Computed values

Task: estimate the LAK on r²SCAN geometries result for an O atom (neighbours Ga at 1.86 Å (which has 4 O), In at 2.13 Å (5 O), In at 2.24 Å (5 O), In at 2.25 Å (5 O); 2.49 Å from the defect) at an O vacancy holding two H (charge 0; as two H on metals; the missing O was bonded to 2 In and 1 Ga; nearest metals Ga at 1.7 Å, In at 2.0 Å, In at 2.4 Å, Ga at 3.3 Å and Zn at 3.8 Å) in low-density amorphous InGaZnO4 (4.75 g/cm³) (remark: such values missed their lab check; a learned potential made the glass).
Answer: C_Q (e²qQ/h) of ¹⁷O 2.18 MHz and quadrupolar asymmetry 0.59

Q: What does DFT-r2SCAN give for an O atom (bonded to 3 Ga; 2.64 Å from the defect) at an O vacancy holding one H (charge +1; as H on metal; the missing O was bonded to 3 Ga; nearest metals Ga at 1.8 Å, Ga at 2.0 Å, Ga at 2.3 Å, Ga at 3.3 Å and Zn at 3.4 Å) in amorphous oxide of Ga and Zn in the atomic ratio 2:1 (remark: such values missed their lab check; a learned potential made the glass)?
A: The C_Q (e²qQ/h) of ¹⁷O is 6.18 MHz and the quadrupolar asymmetry is 0.25.